According to r²SCAN, Ag2CdGeTe2Se2 (1 0 0) (C2, #5) has an IP of 5.08 eV.

At the r²SCAN level, CaV2O4 (I41/a) shows a ΔH_f of -2.80 eV per atom.

According to r²SCAN, Ca2Pd9As3 (C2/c, #15) has a ΔH_f of -0.63 eV per atom.

According to r²SCAN, double perovskite Ba2NiWO6 has a ΔH_f of -2.62 eV per atom.

According to r²SCAN, a neutral vacant O site (Va_{O}) in HoCuW2O8 (P2/c, #13) (O-rich) has a defect formation energy of 4.79 eV.

At the r²SCAN level, Sc3SiN2 (20-21) (P63/mmc, #194) shows a surface energy γ of 1.53 J m⁻².

According to HSE, ZnBeSe2 (I-42d, #122) has a calculated E_g^dir of 3.58 eV.

According to r²SCAN, TiNb2B4 (Immm, #71) has a volumetric mass density of 6.45 g/cm3, an energy above the lowest-energy combination of other phases of 18 meV per atom, a cohesive energy (E_coh) of 6.99 eV per atom and a DOS at E_F of 0.18 per eV per atom.

According to r2SCAN+U+rVV10, delafossite CuFeO2 has an elongation of the crystal's equilibrium form of 1.7, a flatness of the crystal's equilibrium form of 1, a dominant facet family's share of the equilibrium crystal shape (ECS) area of 82 %, a mean specific surface energy of the Wulff polyhedron of 1.08 J m⁻², a formation energy of a 5 nm nanoparticle of -1.164 eV per atom and a sphericity (Wulff construction) of 0.84.

According to r2SCAN+rVV10, InGaAl2O6 (C2/c) has a volume per atom of 11.5 Å3/atom.

At the r²SCAN level, the (10-13) surface of AlTi4N3 (P63/mmc) shows a surface energy γ of 2.30 J m⁻².

According to r2SCAN+rVV10, NaCl-type GdSb has a ΔH_f of -1.35 eV per atom. As measured, GdSb (Fm-3m) has a formation enthalpy of -65.5 kcal/mol (NaCl type).

According to r2SCAN+rVV10, LaZrSbO6 (P312, #149) has an elongation of the crystal's equilibrium form of 1, a flatness of the crystal's equilibrium form of 1.21, a dominant facet family's share of the equilibrium crystal shape (ECS) area of 73 %, a mean specific surface energy of the Wulff polyhedron of 1.22 J m⁻², a formation energy of a 5 nm nanoparticle of -2.824 eV per atom and a sphericity (Wulff construction) of 0.93.

According to r²SCAN, Pd2B (1 2 0) (Pnnm, #58) has a workfunction of 5.01 eV.

According to r2SCAN+rVV10, Hf2Al (I4/mcm) has a compression modulus of 118 GPa.

According to r2SCAN+rVV10, Al5Sb3Te3 (1 1 0) (Pmm2, #25) has a surface energy γ of 0.69 J m⁻².

At the r²SCAN level, Mg(BF4)F (C2/c, #15) shows an ε_∞ (r2SCAN) of 1.83.

At the r2SCAN+rVV10 level, antiperovskite Sr3PbO (2 1 0) (Pm-3m, #221) shows a workfunction of 2.77 eV.

According to r2SCAN+rVV10, GdRhTe (Pnma, #62) has a ΔH_f of -1.12 eV per atom.

According to r2SCAN+D4, Bi3Te4 (R-3m, #166) has a volumetric mass density of 7.75 g/cm3, an energy above the lowest-energy combination of other phases of 70 meV per atom and a DOS at E_F of 0.47 per eV per atom.

At the r²SCAN level, Ba24GeNb15O64 (R3m, #160) shows a volume per atom of 17.4 Å3/atom.

At the r2SCAN+rVV10 level, Hf3Zr9O4 (R32) shows an elongation of the crystal's equilibrium form of 1.05, a flatness of the crystal's equilibrium form of 1, a mean specific surface energy of the Wulff polyhedron of 2.13 J m⁻², a formation energy of a 5 nm nanoparticle of -1.246 eV per atom and a sphericity (Wulff construction) of 0.96.

According to r²SCAN, a B interstitial (B_{i}) in V5SiC2 (I4/mcm, #140) has a net spin moment change of the simulation cell after inserting one boron atom of 0.00 μB.

According to B3LYP, Cu8Al7BO16 (R-3m, #166) has a volume per atom of 9.9 Å3/atom.